Relaxed structures from a DFT study of S on C's site at the perfect screw dislocation in SiC (F-43m)

They can include metastable forms and reference structures, such as a clean host or a free molecule. Learned potentials proposed many of the starting structures, and made any amorphous part.

The defect in the dipole's cell (C287SSi288, charge +2), relaxed in r2SCAN:
576
Lattice="16.3671 -15.1168 1.5399 15.8743 15.1168 -1.5401 0 0 12.3218" pbc="T T T"
Si 23.144 7.883 -0.741
C 10.642 7.184 -0.564
C 21.356 7.278 -0.584
Si 10.643 5.299 -0.515
Si 12.424 7.82 -0.459
Si 19.549 10.427 -0.457
C 14.235 4.704 -0.378
C 19.576 4.759 -0.432
Si 16.006 5.355 -0.373
C 16 7.242 -0.407
Si 17.776 7.891 -0.435
C 12.422 9.707 -0.431
C 17.77 9.779 -0.395
Si 14.196 10.358 -0.363
Si 14.261 2.818 -0.269
C 14.176 12.247 -0.253
Si 15.941 12.905 -0.222
C 10.923 -0.394 0.05
Si 31.353 0.301 0.017
Si 23.09 0.407 -0.009
C 15.883 14.793 -0.029
Si 4.427 0.369 0.068
C 19.771 -2.811 0.313
Si 10.877 -2.28 0.297
C 4.377 2.248 0.298
Si 27.696 2.797 0.333
Si 21.541 -2.164 0.373
C 25.908 2.117 0.441
C 9.128 -2.99 0.524
Si 6.151 2.867 0.505
Si 9.094 -4.814 0.603
C 6.145 4.753 0.584
C 23.402 -5.347 0.67
Si 24.029 5.397 0.744
C 7.282 -5.358 0.844
Si 7.94 5.335 0.818
C 7.944 7.226 0.774
C 24.056 7.258 0.754
Si 25.187 -4.754 0.913
C 22.245 4.796 0.942
Si 9.738 7.821 0.931
C 25.168 -2.821 0.988
Si 22.206 2.94 1.049
Si 20.456 7.913 0.994
C 20.458 9.8 1.038
Si 5.423 -2.134 1.145
C 8.271 -0.463 1.122
C 9.806 2.142 1.076
C 11.553 4.68 1.07
Si 13.331 5.321 1.136
Si 18.676 5.385 1.118
C 13.323 7.208 1.097
C 18.677 7.27 1.089
Si 15.099 7.856 1.134
Si 11.519 10.333 1.091
C 3.65 -2.799 1.202
Si 26.957 -2.263 1.213
C 20.472 2.251 1.23
Si 11.576 2.792 1.18
C 16.906 4.735 1.177
C 15.091 9.744 1.169
Si 16.866 10.395 1.171
C 15.164 2.191 1.309
Si 16.925 2.848 1.285
C 16.839 12.282 1.283
C 26.853 -0.376 1.444
C 18.748 -0.295 1.539
Si 1.759 0.338 1.548
Si 9.948 0.265 1.463
Si 15.223 0.306 1.513
Si 28.661 0.276 1.539
Si 20.476 0.357 1.459
C 13.473 -0.353 1.559
C 5.319 -0.256 1.576
Si 13.519 -2.236 1.749
C 15.424 -12.927 1.754
Si 17.193 -12.266 1.774
C 17.083 -2.835 1.77
Si 18.846 -2.179 1.786
C 28.604 2.16 1.805
Si 3.483 2.875 1.841
C 17.16 -10.38 1.879
Si 13.586 -9.787 1.918
Si 18.938 -9.733 1.942
Si 15.351 -7.255 1.92
C 15.336 -5.371 1.883
Si 17.112 -4.721 1.883
C 11.755 -2.889 1.853
C 11.794 -10.439 1.983
C 13.568 -7.905 1.954
C 18.928 -7.846 1.968
C 20.707 -5.318 2.019
Si 11.765 -4.768 1.959
Si 8.181 -2.247 2.011
Si 9.983 -7.274 2.127
Si 20.712 -7.21 2.066
C 9.986 -5.404 2.123
Si 22.498 -4.702 2.148
C 22.506 -2.794 2.053
Si 7 0.444 2.107
C 7.055 2.307 2.097
Si 24.956 2.822 2.159
C 24.971 4.707 2.177
Si 23.144 7.9 2.348
Si 6.374 -4.689 2.449
C 8.86 4.694 2.431
C 26.107 -5.412 2.469
C 6.385 -2.791 2.541
Si 23.108 0.442 2.503
C 23.161 2.311 2.519
Si 8.861 2.802 2.496
Si 21.344 5.409 2.522
C 10.638 7.201 2.516
C 21.357 7.286 2.504
Si 24.299 -2.26 2.578
Si 10.646 5.31 2.565
Si 12.422 7.828 2.618
Si 17.774 7.889 2.646
C 12.415 9.716 2.644
Si 19.547 10.423 2.624
C 27.878 -2.892 2.733
C 14.231 4.699 2.702
C 19.574 4.764 2.653
Si 16.004 5.352 2.708
C 15.998 7.239 2.673
C 17.768 9.775 2.684
Si 14.191 10.362 2.716
Si 2.731 -2.176 2.807
Si 29.644 -2.242 2.839
C 12.481 2.157 2.783
C 17.823 2.225 2.849
Si 14.252 2.812 2.812
Si 19.578 2.88 2.765
C 14.167 12.253 2.824
Si 15.936 12.908 2.858
C 29.596 -0.352 3.027
C 21.435 -0.257 3.022
Si 12.534 0.277 3.047
Si 17.867 0.338 3.046
C 10.732 -0.377 3.135
C 2.633 -0.294 3.055
C 16.125 -0.323 3.081
Si 26.068 0.258 3.118
Si 31.353 0.304 3.076
Si 4.37 0.36 3.14
C 15.871 14.795 3.052
C 18.082 -12.893 3.29
Si 14.512 -12.299 3.322
C 14.42 -2.867 3.305
Si 16.181 -2.208 3.274
C 14.48 -10.414 3.431
Si 16.262 -9.76 3.427
C 18.017 -5.339 3.45
Si 14.441 -4.75 3.416
C 19.77 -2.801 3.392
Si 10.835 -2.251 3.378
Si 21.538 -2.143 3.449
C 4.376 2.249 3.378
Si 27.704 2.8 3.412
C 19.831 -10.358 3.489
C 16.247 -7.875 3.46
Si 12.673 -7.28 3.514
Si 18.028 -7.227 3.491
C 12.666 -5.401 3.484
Si 19.796 -4.695 3.513
C 24.393 -0.464 3.466
C 25.931 2.142 3.529
Si 10.893 -9.797 3.576
Si 21.612 -9.729 3.629
C 10.888 -7.923 3.617
C 21.609 -7.847 3.639
C 9.046 -2.818 3.601
Si 6.141 2.922 3.595
Si 9.064 -4.736 3.682
C 6.141 4.782 3.671
Si 23.401 -7.253 3.799
C 23.406 -5.366 3.75
Si 24.044 5.358 3.789
C 24.058 7.238 3.824
C 7.276 -5.335 3.93
Si 7.943 5.34 3.9
C 7.945 7.228 3.857
Si 25.215 -4.828 3.988
C 22.256 4.763 4.02
Si 9.738 7.819 4.028
C 25.248 -2.995 4.063
Si 22.25 2.88 4.106
C 11.546 4.671 4.149
Si 20.45 7.914 4.077
C 20.45 9.795 4.122
Si 5.424 -2.155 4.224
C 9.786 2.115 4.178
Si 13.327 5.317 4.216
Si 18.672 5.386 4.199
C 13.321 7.207 4.175
C 18.673 7.27 4.17
Si 15.099 7.856 4.213
C 15.091 9.745 4.246
Si 11.521 10.321 4.179
Si 16.867 10.396 4.249
C 3.65 -2.809 4.281
Si 26.999 -2.295 4.285
C 20.489 2.25 4.305
Si 11.566 2.777 4.267
C 16.903 4.735 4.258
C 15.16 2.191 4.386
Si 16.92 2.849 4.365
C 16.842 12.285 4.36
C 27.048 -0.397 4.53
Si 20.533 0.368 4.528
C 13.471 -0.356 4.607
C 5.261 -0.29 4.633
C 18.778 -0.287 4.615
Si 1.758 0.338 4.637
Si 15.218 0.304 4.575
Si 28.745 0.273 4.618
Si 6.982 0.417 4.623
Si 9.902 0.24 4.721
C 15.414 -12.925 4.822
Si 17.186 -12.268 4.848
Si 13.514 -2.24 4.817
C 11.751 -2.896 4.91
C 17.086 -2.832 4.853
Si 18.85 -2.173 4.867
C 28.624 2.16 4.885
Si 3.482 2.875 4.922
C 17.157 -10.382 4.957
Si 13.584 -9.785 4.997
Si 18.936 -9.736 5.02
C 13.569 -7.903 5.037
C 18.925 -7.851 5.048
Si 15.351 -7.254 5.001
C 15.338 -5.37 4.966
Si 11.763 -4.775 5.027
Si 17.114 -4.719 4.965
C 11.8 -10.433 5.065
Si 20.708 -7.219 5.144
C 20.7 -5.331 5.096
C 22.487 -2.826 5.112
C 24.382 -0.475 5.137
Si 9.98 -7.281 5.186
C 9.981 -5.407 5.172
Si 22.486 -4.719 5.22
C 7.045 2.239 5.155
Si 24.958 2.803 5.155
C 24.968 4.696 5.247
Si 8.174 -2.298 5.269
Si 23.143 7.885 5.418
Si 6.362 -4.699 5.539
Si 24.29 -2.314 5.478
C 8.851 4.687 5.51
C 26.105 -5.415 5.579
C 6.366 -2.817 5.645
C 8.265 -0.471 5.609
C 23.166 2.245 5.612
Si 8.841 2.793 5.575
Si 10.643 5.299 5.646
Si 21.344 5.406 5.582
C 10.642 7.184 5.596
C 21.355 7.28 5.577
C 19.574 4.761 5.729
Si 12.423 7.82 5.699
Si 17.774 7.892 5.727
C 12.421 9.708 5.726
Si 19.548 10.429 5.705
C 27.88 -2.911 5.827
Si 19.576 2.878 5.832
C 14.234 4.705 5.783
Si 16.005 5.356 5.789
C 15.998 7.243 5.755
C 17.769 9.78 5.766
Si 14.195 10.357 5.796
Si 29.645 -2.25 5.929
Si 2.736 -2.17 5.886
C 12.498 2.161 5.865
C 17.82 2.224 5.925
Si 14.259 2.819 5.892
C 14.176 12.246 5.904
Si 15.942 12.905 5.937
Si 26.013 0.22 5.998
C 29.601 -0.357 6.136
C 2.663 -0.286 6.139
C 21.378 -0.292 6.123
Si 12.617 0.277 6.125
Si 17.864 0.337 6.115
Si 23.093 0.411 6.121
C 15.885 14.794 6.129
C 10.923 -0.394 6.211
C 16.111 -0.322 6.158
Si 31.358 0.301 6.171
Si 4.427 0.369 6.228
C 18.081 -12.892 6.367
Si 14.521 -12.294 6.396
C 14.41 -2.863 6.384
Si 16.175 -2.207 6.353
C 14.485 -10.411 6.51
Si 16.265 -9.759 6.506
C 16.248 -7.875 6.541
C 18.016 -5.342 6.531
Si 14.436 -4.747 6.495
C 19.769 -2.813 6.474
Si 10.877 -2.28 6.458
Si 21.538 -2.166 6.528
C 4.377 2.248 6.458
Si 27.702 2.792 6.466
C 19.831 -10.357 6.57
Si 10.888 -9.795 6.644
Si 12.668 -7.277 6.592
Si 18.028 -7.229 6.571
C 12.658 -5.395 6.565
Si 19.795 -4.702 6.592
C 25.91 2.113 6.555
Si 21.611 -9.723 6.719
C 10.88 -7.912 6.697
C 21.609 -7.84 6.723
C 9.128 -2.99 6.686
Si 6.151 2.867 6.665
C 6.145 4.753 6.745
C 23.4 -5.353 6.83
Si 9.093 -4.814 6.764
Si 24.044 5.377 6.844
Si 23.403 -7.248 6.881
C 7.943 7.224 6.935
C 24.06 7.246 6.902
C 7.281 -5.356 7.006
Si 7.94 5.334 6.979
Si 25.185 -4.765 7.07
C 25.167 -2.833 7.147
C 22.252 4.787 7.089
Si 9.738 7.816 7.092
C 9.805 2.142 7.237
Si 22.215 2.928 7.154
C 11.552 4.68 7.231
Si 20.456 7.913 7.154
C 20.458 9.8 7.2
Si 26.967 -2.307 7.349
Si 5.422 -2.134 7.308
C 8.271 -0.462 7.283
Si 11.575 2.792 7.341
C 16.906 4.735 7.338
Si 13.33 5.321 7.297
Si 18.676 5.386 7.277
C 13.322 7.209 7.259
C 18.676 7.271 7.25
Si 15.099 7.856 7.295
C 15.09 9.744 7.33
Si 11.522 10.321 7.252
Si 16.865 10.395 7.332
C 3.649 -2.798 7.364
C 20.477 2.248 7.378
Si 16.923 2.849 7.446
C 16.838 12.283 7.444
C 15.163 2.191 7.47
C 26.877 -0.419 7.567
Si 9.948 0.265 7.625
Si 20.477 0.355 7.614
C 13.473 -0.353 7.72
C 5.319 -0.256 7.738
C 18.749 -0.296 7.699
Si 1.761 0.338 7.707
Si 15.223 0.306 7.674
Si 28.69 0.263 7.691
C 15.427 -12.925 7.896
Si 17.195 -12.265 7.926
C 17.083 -2.835 7.93
Si 13.519 -2.236 7.91
Si 18.845 -2.18 7.947
C 28.638 2.16 7.941
C 17.16 -10.38 8.037
C 15.336 -5.371 8.044
Si 17.112 -4.721 8.044
C 11.755 -2.889 8.014
Si 3.484 2.875 8.001
Si 24.852 2.872 8.036
C 11.796 -10.442 8.137
Si 13.586 -9.787 8.071
Si 18.938 -9.734 8.101
C 13.568 -7.906 8.115
C 18.927 -7.847 8.128
Si 15.351 -7.255 8.079
Si 11.765 -4.769 8.118
Si 20.71 -7.213 8.226
C 20.704 -5.322 8.179
C 22.499 -2.806 8.213
Si 8.181 -2.247 8.172
Si 9.984 -7.277 8.281
C 9.985 -5.406 8.284
Si 22.493 -4.713 8.308
Si 7 0.445 8.268
C 7.055 2.308 8.258
C 24.975 4.709 8.312
Si 23.148 7.89 8.499
C 26.106 -5.417 8.631
Si 6.374 -4.689 8.61
Si 23.113 0.426 8.626
C 8.859 4.694 8.592
C 6.385 -2.792 8.703
Si 24.282 -2.303 8.732
C 23.16 2.299 8.652
Si 8.861 2.801 8.657
Si 10.645 5.309 8.726
Si 21.348 5.403 8.669
C 10.637 7.201 8.678
C 21.359 7.28 8.661
C 19.578 4.761 8.81
C 15.998 7.239 8.835
Si 12.421 7.826 8.781
Si 17.774 7.889 8.807
C 12.414 9.716 8.81
C 17.768 9.775 8.846
Si 19.547 10.422 8.785
C 27.88 -2.904 8.893
C 12.481 2.157 8.945
Si 19.583 2.878 8.917
C 14.231 4.7 8.863
Si 16.004 5.352 8.869
Si 14.191 10.361 8.879
Si 29.649 -2.252 8.999
Si 2.731 -2.176 8.969
C 17.827 2.224 9.007
Si 14.252 2.812 8.973
C 14.166 12.252 8.988
Si 15.936 12.907 9.021
C 29.602 -0.357 9.186
C 2.632 -0.293 9.217
C 16.127 -0.323 9.242
C 21.443 -0.259 9.177
Si 26.099 -0.037 9.208
Si 12.534 0.277 9.208
Si 17.869 0.337 9.206
Si 31.363 0.303 9.236
C 15.87 14.796 9.216
C 10.731 -0.378 9.296
Si 4.369 0.36 9.302
C 18.083 -12.892 9.448
Si 16.182 -2.208 9.435
Si 14.555 -12.294 9.461
C 14.42 -2.867 9.466
Si 10.835 -2.251 9.538
C 4.375 2.25 9.54
Si 27.962 2.885 9.538
C 14.488 -10.41 9.588
C 19.831 -10.358 9.649
Si 16.272 -9.756 9.586
C 16.249 -7.872 9.621
C 12.666 -5.4 9.644
C 18.017 -5.338 9.611
Si 14.441 -4.749 9.576
C 19.77 -2.801 9.553
Si 21.538 -2.145 9.611
C 24.38 -0.487 9.624
Si 10.903 -9.796 9.711
Si 12.674 -7.277 9.67
Si 18.031 -7.225 9.651
Si 19.797 -4.696 9.674
S 25.913 2.134 9.714
Si 21.612 -9.729 9.79
C 10.889 -7.926 9.776
C 21.608 -7.847 9.8
Si 9.064 -4.738 9.841
C 9.046 -2.82 9.762
Si 6.14 2.922 9.756
C 6.14 4.782 9.833
C 23.404 -5.368 9.912
Si 24.033 5.356 9.941
Si 23.4 -7.256 9.96
C 7.944 7.229 10.018
C 24.061 7.232 9.979
C 7.278 -5.342 10.087
Si 7.943 5.34 10.062
Si 25.215 -4.838 10.153
C 25.247 -3.003 10.23
C 22.257 4.758 10.176
Si 9.738 7.819 10.192
Si 20.452 7.911 10.235
C 9.786 2.114 10.34
Si 22.247 2.883 10.253
C 11.546 4.671 10.311
C 13.321 7.206 10.337
C 18.675 7.268 10.33
C 20.451 9.792 10.282
C 3.649 -2.809 10.443
Si 5.424 -2.156 10.385
Si 11.566 2.777 10.429
C 16.906 4.734 10.418
Si 13.327 5.317 10.378
Si 18.675 5.384 10.358
Si 15.099 7.855 10.374
C 15.091 9.745 10.408
Si 11.521 10.319 10.351
Si 16.867 10.396 10.411
Si 27.012 -2.34 10.465
C 15.163 2.191 10.547
C 20.494 2.247 10.458
Si 16.923 2.848 10.525
C 16.841 12.285 10.522
C 27.057 -0.42 10.697
Si 15.219 0.304 10.736
Si 20.539 0.365 10.687
C 13.471 -0.356 10.768
C 5.26 -0.291 10.795
C 18.783 -0.287 10.775
Si 1.757 0.338 10.8
Si 28.759 0.259 10.777
Si 6.981 0.417 10.784
Si 9.902 0.24 10.882
C 15.423 -12.924 10.981
Si 17.196 -12.266 11.009
C 17.088 -2.83 11.014
Si 13.514 -2.24 10.978
Si 18.852 -2.172 11.029
C 17.161 -10.38 11.118
C 15.34 -5.365 11.127
Si 17.116 -4.716 11.126
C 11.75 -2.896 11.071
C 28.65 2.157 11.054
Si 3.482 2.875 11.085
C 11.818 -10.41 11.219
Si 13.615 -9.757 11.157
Si 18.939 -9.734 11.182
C 13.576 -7.889 11.198
C 18.927 -7.849 11.209
Si 15.359 -7.246 11.162
Si 11.763 -4.774 11.187
Si 9.981 -7.283 11.344
Si 20.71 -7.217 11.306
C 9.982 -5.41 11.332
C 20.701 -5.329 11.257
C 22.488 -2.822 11.273
C 24.381 -0.467 11.299
C 7.044 2.239 11.317
Si 22.487 -4.717 11.382
Si 8.175 -2.299 11.429
C 24.95 4.744 11.438
Si 24.291 -2.313 11.648
C 26.105 -5.415 11.744
Si 6.364 -4.704 11.697
Si 8.841 2.794 11.736
Si 24.789 2.941 11.653
C 8.851 4.687 11.671
Si 21.344 5.405 11.748
C 6.366 -2.82 11.805
C 8.264 -0.471 11.769
C 23.104 2.256 11.811
C 27.879 -2.911 12.011
Si 2.736 -2.17 12.048
C 12.499 2.161 12.026
Si 19.583 2.876 11.996
Si 29.644 -2.25 12.097
C 17.825 2.223 12.085
Si 26.007 0.223 12.19
C 29.594 -0.357 12.303
C 2.662 -0.287 12.302
C 16.113 -0.321 12.318
C 21.378 -0.289 12.286
Si 12.617 0.277 12.286
Si 17.866 0.337 12.276
C 18.08 -12.891 12.532
C 14.411 -2.862 12.545
Si 16.176 -2.206 12.514
Si 14.556 -12.292 12.573
C 14.491 -10.408 12.672
C 19.831 -10.356 12.731
Si 16.273 -9.755 12.67
C 16.251 -7.872 12.702
Si 18.031 -7.226 12.733
C 12.658 -5.393 12.726
C 18.018 -5.341 12.692
Si 14.437 -4.746 12.657
Si 10.897 -9.787 12.825
Si 12.671 -7.272 12.756
Si 19.797 -4.7 12.755
Si 21.612 -9.721 12.881
C 10.881 -7.911 12.857
C 21.61 -7.838 12.885
Si 23.404 -7.244 13.043
